amorphous HfO$_2$ surface with an OH density of 6.7 nm⁻², reaction Ru(tmm)(CO)3 → Ru(tmm)(CO)2* + CO (Ru(tmm)(CO)3 = tricarbonyl(trimethylenemethane)ruthenium) at a full inhibitor layer of aniline (bound by aniline + OH* → C6H6N* + H2O; 4.2 per nm²), less one molecule per cell,, 1.19 nm² cell, gas at 10 Pa / transition-state theory on HSE06-D3(BJ)//r²SCAN+rVV10 (remark: not checked against measurements; from a constrained structure, not a true saddle; one patch of a glass that a learned potential made; with estimated vibrations) / Arrhenius activation energy for reaction from the adsorbed state (250 °C) 2.47 eV / log10 of the rate constant from the adsorbed state in s⁻¹ at 250 °C -10.6 / log10 of the reactive sticking coefficient at 250 °C -24.1
amorphous Si$_3$N$_4$ with surface densities of 4.3 NH$_2$ and 4.3 NH per nm², reaction NH2* + Hacac → acac* + NH3 (Hacac = acetylacetone (enol)), 1.16 nm² cell, gas at 10 Pa / transition-state theory on rev-vdW-DF2//r²SCAN+rVV10 (remark: this method missed its lab check on sticking probabilities; a higher saddle may lie on the way; an upper limit; its edge-sharing tetrahedra may be unusually reactive; one patch of a glass that a learned potential made; the slab has a lower form) / Arrhenius activation energy for reaction from the adsorbed state (250 °C) 0.84 eV / log10 of the rate constant from the adsorbed state in s⁻¹ at 250 °C 3.5 / log10 of the reactive sticking coefficient at 250 °C -8.5
interstitial H in amorphous In-Ga-Zn oxide (In:Ga:Zn = 1:4:1), Fermi level at the conduction band minimum, against ½H2 / DD-PBE0 (remark: a learned potential made the glass; the activation energy is too high, to judge by measurements) / spread (σ) between samples of the lowest formation energy plus long-range migration barrier, charge +1 0.15 eV
Si$_{36}$F$_8$O$_{68}$ model of FSG (SiOF) containing 7 atom % F, one H2 molecule / transition-state theory on r²SCAN+rVV10 (remark: not checked against measurements; the glass is a bond-switching model; uncertain by an order of magnitude or more; a real film may be far more permeable) / median log10 gas permeability over 5 cells (mol·m⁻¹·s⁻¹·Pa⁻¹, dilute limit, 25 °C) -17.3 / median log10 gas permeability over 5 cells (mol·m⁻¹·s⁻¹·Pa⁻¹, dilute limit, 200 °C) -15.6 / median log10 gas permeability over 5 cells (mol·m⁻¹·s⁻¹·Pa⁻¹, dilute limit, 400 °C) -14.6 / median log10 gas permeability over 5 cells (mol·m⁻¹·s⁻¹·Pa⁻¹, dilute limit, 900 °C) -13.6